Crystal & Space group & Case & Theory & Remark & Result \\
\hline
gas-phase reaction NiHCl → Ni + HCl & - & - & transition-state theory on CCSD(T)//PBE0-D3(BJ) & not checked against measurements; the saddle lies below the separated products; a ground state's spin is unsure; a large T1 diagnostic; the program warned about an electronic state & log10 of the high-pressure-limit unimolecular rate constant k∞ in s⁻¹ at 200 °C -5.3; log10 of the high-pressure-limit unimolecular rate constant k∞ in s⁻¹ at 300 °C -2.1; log10 of the high-pressure-limit unimolecular rate constant k∞ in s⁻¹ at 400 °C 0.2 \\
C & Fd-3m & As on C's site next to Be on C's site, charge 0, spin 1/2, about C3v symmetry, nucleus: C with 4 C at 1.52 to 1.55 Å, 2.71 Å from the atom with the most spin, mean of 3 alike & r2SCAN on HSE06 geometries & in a test radical the isotropic part was over 25% off the all-electron value & A_iso(¹³C) 9.12 MHz; b(¹³C) (where A∥ = a + 2b) 2.20 MHz \\
MgO & - & gallium-for-magnesium substitution adjacent to a magnesium vacancy (Ga_Mg–V_Mg), charge 0, spin 1/2, about Cs symmetry, nucleus: O with 5 Mg at 2.13 to 2.23 Å, with the most spin & r2SCAN on HSE06 geometries & HSE06, which gave the structure, may spread the hole too far & oxygen-17 quadrupole coupling constant (QCC) -10.9 MHz; Voronoi spin population of the atom 0.600 electrons \\
rhombohedral AlLaO3 & - & strontium-for-lanthanum substitution (Sr_La) & r2SCAN & - & unpaired electron count at charge 0 1; unpaired electron count at charge -1 0.0 \\
bare tetragonal SrTiO3(001), TiO2-ended & - & ordered monolayer of the carboxylic acid C19H38O2 (R-COOH → RCOO* + H*, R = octadecyl, H* on a surface anion), 4.95 molecules/nm², 3 per cell & rev-vdW-DF2 & - & number of gauche defects in the tails 0 per cell; average number of bonds anchoring the adsorbate to the surface 1.33 per molecule; average O–Ti bond length (molecule–surface) 2.01 Å \\
otherwise chlorine-saturated 2×1 silicon (001) surface & - & band of the Se-H stretch of weakly hydrogen-bonded SeH bonded to Si (one mode per cell) at the reacting site after the step H2Se(g) → SeH* + H* (at the two atoms of one dimer (bare Si and bare Si)), 2.4 nm² supercell & rev-vdW-DF2 & not checked against measurements; the product may have lower forms & IIR per cell (E ⊥ surface) 0.1 km/mol \\
tetragonal Al3Ta & I4/mmm & D0₂₂, shear (001)/[110], all other stress components relaxed & r2SCAN & - & minimum eigenvalue of the acoustic tensor at 14% shear strain 44.3 GPa; minimum eigenvalue of the acoustic tensor at 17.5% shear strain 30.9 GPa \\
alpha-Al2O3 & R-3c & osmium-for-aluminum substitution (Os_Al), charge +3, spin 1, about C1 symmetry, nucleus: O with 3 Al at 1.92 to 2.13 Å and 1 Os at 1.96 Å, 1.96 Å from the atom with the most spin & PBEsol on HSE06 geometries & - & isotropic ¹⁷O HFCC -1.71 MHz; anisotropic part b of the ¹⁷O hyperfine interaction (A∥ = a_iso + 2b) 3.96 MHz; oxygen-17 quadrupole coupling constant (QCC) -3.16 MHz; Voronoi spin population of the atom 0.099 electrons \\
β-Si3N4 & P63/m & nitrogen vacancy adjacent to hydrogen at an interstitial site (V_N–H_i), N site surrounded by 3 Si atoms averaging 1.73 Å away, m_tot(q = +2) = 0 μB, m_tot(q = +1) = 1 μB & DD-r2SCAN + one-dimensional multiphonon theory with HSE06 coupling & one charge is never the lowest (negative U); other routes probably dominate; depends on where the coupling is taken; such values missed their lab check badly, and real capture can be far faster & direct multiphonon hole capture cross-section at 300 K, charge state +1 5.9e-23 cm² \\
amorphous HfO2 on monolayer WSe2 & - & Hf atom (bonded to 6 O at 1.97 to 2.48 Å; 4.8 Å from the defect's centre; 3.5 Å into the amorphous HfO2 from the interface) at an O vacancy with added H (charge +3; 0.9 Å into the amorphous HfO2 from the interface) in a stack & HSE06 on HSE06+D3(BJ) geometries & one small model of the interface; includes a wider rearrangement of the stack; an unsure alignment; atoms move off their sites; the passivant doesn't stay bonded at the defect & ground-state intrinsic atomic orbital charge q_IAO of Hf 1.55 e \\
cubic AlRu & Pm-3m & substitutional-interstitial Ti-O pair (Ti on the Al site), CsCl prototype, 108-site cell, d = 4.52 Å, non-overlapping host neighbour shells, O neighbours: 2 Al + 1 Ru & r2SCAN & not checked against measurements & E_bind (> 0 attractive, < 0 repulsive) 0.010 eV \\
Si-doped InGaZnO4 (R3m, 4% of Zn sites, 4.9×10²⁰ cm⁻³) & - & crystalline, Ga and Zn in distinct layers, ordered neutral dopants, lattice constants fixed at pristine r2SCAN values, dopant site symmetry m, SOC neglected & LAK on r2SCAN geometries & not checked against measurements & EF − EC 1.092 eV \\
gas-phase reaction Ir(Me-amd)(CO)2 → Ir(CO)2 + Me-amd & - & Me-amd: N,N'-dimethylacetamidinato & a collision-limit estimate on CCSD(T)//PBE0-D3(BJ) & not checked against measurements; spin-orbit coupling is treated only roughly; the program warned about an electronic state & upper limit of log10 k∞ (k∞ in s⁻¹) at 200 °C -27.6; upper limit of log10 k∞ (k∞ in s⁻¹) at 300 °C -19.4; upper limit of log10 k∞ (k∞ in s⁻¹) at 400 °C -13.6 \\
reaction Ir(MeCp)(chd)* → Ir(cyclo[C(CH2)CHCHCHCH])(chd)* + H* on Ir(100) & - & chd: 1,3-cyclohexadiene & harmonic transition-state theory on RPBE//rev-vdW-DF2 & - & log10 of the reactive sticking coefficient at 300 °C 0.0 \\
the reaction tmm* → CH2C(CH)CH2* + H* on Al-terminated Ni2Al3(10-11) & - & tmm: trimethylenemethane & r2SCAN+rVV10//rev-vdW-DF2 & not checked against measurements & energy of reaction with all species adsorbed separately 0.34 eV \\
Al,Ti-codoped polar orthorhombic (Pca2_1) Hf0.5Zr0.5O2 with Al on 6.25% and Ti on 3.12% of the cation sites and compensating vacancies on 1.56% of the O sites & - & zero external stress, single Zr15Hf14Al2TiO63 SQS cell, lowest-lying free (unconstrained) switching path found, 32-f.u. cell & r2SCAN+rVV10 & not checked against measurements & energy barrier for polarization reversal 24.4 meV per formula unit \\